A top Ga atom (originally bonded to 3 F and 2 O) carrying 2 C2H5 (the surface has 2 F fewer) on fluorinated β-Ga₂O₃(010) with 11.6×10¹⁴ F/cm² (1.37 nm² supercell) was studied in r²SCAN+rVV10 (remark: a state may be metastable; the surface is metastable, as it has a lower form), where its Bader charge of the Ga atom equals 1.47 e, its summed ligand Bader charge equals -0.59 e, its outward atomic displacement of Ga equals 2.23 angstrom, its bond length from the Ga atom to its nearest bonded surface atom equals 2.04 angstrom and its remaining back-bond count of the Ga atom to the surface equals 2.